Computed values

Formula; Space group; Case; Method; Remark; Result
Sc6InN7; R-3; neutral N vacancy (next to 1 In and 5 Sc), 28-atom cell, from the pure elements; BLYP; doubtful: it includes the strain energy of another functional's geometry; formation enthalpy 2.65 eV
Ti2VSe6; C2/m; sheet, 1 layer; rVV10; -; "mean NN distance 2.556 Å; thickness d from the bottommost to the topmost atom 3.150 Å; a-axis length 3.515 Å; length of lattice vector b 18.28 Å"
BaZnAlSi₂ (barium zinc aluminum silicide); #119; Co replacing Si, 25% Co doping; r2SCAN+rVV10+SOC; -; density of states N(E) averaged over approximately E_F ± 0.4 eV 0.429 states/eV per atom
Sc₄As₃Te; #65; S replacing Te, 1/4 substitution; DFT-HSE06; -; ΔE_sub -1.40 eV